| Crystal | Functional | Remark | Result |
|---|---|---|---|
| Re (101̄0)/cubic TaN (100) interface | r²SCAN+rVV10 | - | work of separation 3.79 J/m²; shortest distance across 2.14 Å; contact potential 1.81 eV |
| CaS (100)/Ga₂Se₃ (010) interface | r²SCAN+rVV10 | - | work of separation 0.581 J/m²; shortest distance across 2.39 Å; interface dipole -1.49 eV |
| I41/amd YSi2(103) on R-3m As(0001) | r²SCAN+rVV10 | - | work of separation 0.698 J/m²; shortest distance across 2.46 Å; contact potential -0.140 eV |
| Li₂S (110)/InSb (110) interface | r²SCAN+rVV10 | - | work of separation 0.258 J/m²; shortest distance across 2.76 Å; interface dipole -0.438 eV |
| I4/mcm Mo5Si3(101) on Pm-3m LaZn(111) | r²SCAN+rVV10 | - | work of separation 3.19 J/m²; shortest distance across 2.53 Å; contact potential 1.26 eV |
| P213 CoSi(100) on C2/c Bi2Se3O10(110) | r²SCAN+rVV10 | this method failed a lab check: work of separation | work of separation 0.781 J/m² |
| TaTe₂ (201̄)/Fe (110) interface | r²SCAN+rVV10 | - | work of separation 1.65 J/m²; shortest distance across 2.58 Å; contact potential -0.0704 eV |
| F-43m NiMnSb(100) on Fm-3m MgO(100) | r²SCAN+rVV10 | this method failed a lab check: work of separation | work of separation 1.43 J/m² |
| Ba₂ZnBi₂ (011)/rhombohedral InSe (0001) interface, coincidence cell 2 | r²SCAN+rVV10 | - | work of separation 0.323 J/m²; shortest distance across 2.46 Å; interface dipole -0.681 eV |
| CuPd (110)/W₂C (101) interface | r²SCAN+rVV10 | - | work of separation 3.67 J/m²; work of adhesion (at most twice the metal's surface energy) 3.67 J/m²; contact angle 28.0 degrees; spacing 1.80 Å |
| Pbcm PbO(100) on P-3m1 CaMg2Sb2(10-11) | r²SCAN+rVV10 | - | work of separation 0.361 J/m²; shortest distance across 2.08 Å; interface dipole -0.476 eV |
| Pt (110)/Cu₂SnS₃ (010) interface | r²SCAN+rVV10 | this method failed a lab check: work of separation | work of separation 2.73 J/m² |